Simulation summary

Formula & Symmetry & Theory & Result \\
\hline
AlYSe$_3$ & Cm, No. 8 & r²SCAN+SOC & valence spin splitting 0.00 meV; valence spin splitting coefficient α 0.06 eV Å; conduction spin splitting 3 meV \\
Na$_3$O$_3$N & I4cm, No. 108 & r²SCAN+SOC & valence spin splitting 0.00 meV; conduction spin splitting 1 meV \\